formula & symmetry & system & functional & remark & result & experiment \\
\hline
GaNiFeMn & No. 216 & at 2.5 GPa & SCAN & - & density of states within about 0.2 eV of the Fermi energy 0.527 states/eV per atom; avg. Fermi velocity vF 2.263 10⁵ m/s; spin polarization near the Fermi level 71.21 %; maximum atom-resolved spin moment 3.127 Bohr magnetons & - \\
GaHf₂Sb₃ & No. 115 & at 4.5 GPa & HSE06 hybrid DFT & - & density of states within about 0.2 eV of the Fermi energy 0.267 states/eV per atom & - \\
ZnLiKTe₂ & No. 156 & - & DFT (PBEsol) & - & ΘD (elastic) 201.8 K & - \\
IrLaAs & No. 109 & under biaxial strain of -2% in the (100) plane & DFT (PBEsol) & without LO-TO splitting & highest phonon wavenumber at q = 0 (without LO–TO splitting) 270 1/cm & - \\
InFBrI & R3m & - & BEEF-vdW & - & mean atomic volume 27.7 Å3/atom & - \\
wurtzite-derived Zn₂PN₃ & - & under biaxial strain of +2% in the (010) plane & r²SCAN+D4 & - & computed smallest direct gap 3.692 eV & - \\
InAgPdNi & No. 47 & - & optB88-vdW & doubtful & avg. Fermi velocity vF 4.530 10⁵ m/s & - \\
AuTa & No. 129 & - & DFT (PBEsol) & - & mean atomic volume 17.2 Å3/atom & - \\
WLaO₄ & No. 65 & with the lattice vectors of ScWO₄ & DFT (PBEsol) & - & average nearest-neighbor distance 1.902 Å; mean La-site bond distance (CN = 6) 2.166 Å & - \\
Mg₃BaS₄ & No. 194 & - & DFT (PBEsol) & - & ΔEf -1.57 eV atom⁻¹ & - \\
GaAl₃Zn₄P₄O₄ & No. 1 & - & DFT (PBEsol) & - & ΔEf -1.02 eV atom⁻¹ & - \\
W₂YB₆ & No. 191 & - & MACE-MPA-0 (machine-learned potential) & - & C44 152.1 GPa; Poisson's ratio (Voigt–Reuss–Hill average) 0.215; aggregate compressional wave velocity VP 6.722 km s⁻¹; polycrystalline transverse sound velocity 4.049 km s⁻¹; ΘD (elastic) 628.3 K & - \\
ZnCd₂MgO₄ & No. 8 & - & HSE06 hybrid DFT & - & computed energy band gap 1.72 eV & - \\
KBO2 & I-42d & - & r²SCAN+D3(BJ)-ATM & - & ΔEf -2.29 eV atom⁻¹ & KBO2 (phase not stated): formation enthalpy = -995 kJ/mol, or -2.578 eV/atom (single crystal, 298.15 K, extrapolated from K2O-B2O3 mixtures of lower K2O content, solution calorimetry) \\
PdO₂ & No. 186 & under biaxial strain of +0.5% in the (0001) plane & rMGGAC & - & computed energy band gap 1.42 eV & - \\
BiSnAg₄ & No. 216 & - & DFT (PBEsol) & - & ΔEf 0.03 eV atom⁻¹ & - \\
GaInSbAs & No. 129 & - & DFT (PBEsol) & doubtful: the cell and its end members may not have kept one structure & mixing enthalpy with respect to P4/nmm InGaSb₂ and P4/nmm InGaAs₂ -0.580 meV/atom & - \\
RbIrSe2 & R-3m & - & DFT-LDA & - & electron effective mass 0.27 m0 & - \\
AlMn₃Cr₂ & No. 123 & (001) plane strained biaxially by +3%, remaining dimensions unchanged & r2SCAN meta-GGA & - & lowest q = 0 optical phonon frequency ν_opt (minus sign if imaginary) 62.18 1/cm & - \\
ZnTa₄GeC₂ & No. 187 & - & DFT-LDA & - & ΔEf -0.50 eV atom⁻¹ & - \\
Al5Sb2As3 & Cm & - & DFT (PBEsol) & - & hole eff. mass (directional harmonic avg.) 0.313 m0 & - \\
Pd₂Sr₂SbAs & No. 12 & - & DFT (PBEsol) & - & ΔEf -0.92 eV atom⁻¹ & - \\
SrNaN & Cmcm & - & optB88-vdW & - & mean atomic volume 18.2 Å3/atom & - \\
BaSi₂ & No. 191 & - & HSE06 hybrid DFT & - & computed energy band gap 0.00 eV & BaSi2 (Pnma): band gap = 1.3 eV \\